Computed values

Formula	System	Method	Remark	Quadrupole coupling C_Q of ⁶⁷Zn [MHz]
a-InGaZnO4 (cooling rate 3 K/ps)	Zn atom (bonded to 4 O at 1.93 to 2.05 Å), sample 3, generated by quenching, no defect introduced	LAK on r2SCAN geometries	such values missed their lab check; a learned potential made the glass	29.3